crystal, case, theory, remark, result
bare C54-TiSi2(001), "butanethiol adsorbed, 1.57 nm² cell, gas at 10 Pa", transition-state theory on r2SCAN+rVV10, not checked against measurements; the slab has a lower form, "log10 of the equilibrium fractional coverage by the intact molecule at 250 °C, ignoring reactions -0.7"
non-crystalline HfF4, "reaction Hf(CH3)* + F* + CH4(g) → Hf(CH3)2* + HF(g) at a top Hf atom (originally bonded to 6 F), simulation cell with a 1.39 nm² cross-section parallel to the surface", r2SCAN+rVV10, not checked against measurements; one site of one small amorphous model, reaction energy of the ligand's uptake 2.47 eV
interstitial Ni in amorphous CaMgSi2O6, "charge state +1, averaged over cells", PBEsol on r2SCAN geometries, not checked against measurements; a learned potential made the glass, "effective migration barrier over 10 Å, measured from the lowest site 1.17 eV"
amorphous Al2O3 surface bearing 7.2 OH groups per nm², "inhibitor layer of 1,3-diisopropylimidazol-2-ylidene (bound by IiPr → IiPr*), cell footprint 1.11 nm²", r2SCAN+rVV10, this method missed its lab check on layers' densities and losses; one more molecule would fit; one patch of a glass that a learned potential made; the slab has a lower form, reaction energy per newly adsorbed molecule as the surface density rises from 0 to 0.9 molecules/nm² -2.02 eV; reaction energy per newly adsorbed molecule as the surface density rises from 0.9 to 1.8 molecules/nm² -0.64 eV